tetragonal AlAsB₂P₂ [I4̄m2, #119] / DFT (PBEsol) / transverse speed of sound in a polycrystal 5.082 km/s / elastic Debye temperature 678.5 K
La3Y3InGa2Ge3 [C2], +3% biaxial strain in the (001) plane / r2SCAN meta-GGA / lattice constant a 9.697 Å / lattice constant b 11.63 Å / lattice constant c 6.054 Å / density 5.832 g/cm³ / mean distance to the nearest neighbour 2.913 Å / shortest distance from Ge to its first shell of neighbours 2.693 Å
cubic Cl₂Mg₃Te₂ [I2₁3, #199] / PBE0-1/3+SOC / Poisson's ratio (Hill average) 0.368 / longitudinal speed of sound in a polycrystal 3.525 km/s / transverse speed of sound in a polycrystal 1.611 km/s / elastic Debye temperature 184.6 K
orthorhombic Ta₄NbV₂ intermetallic [Cmmm, #65] / BLYP / calculated band gap 0.0 eV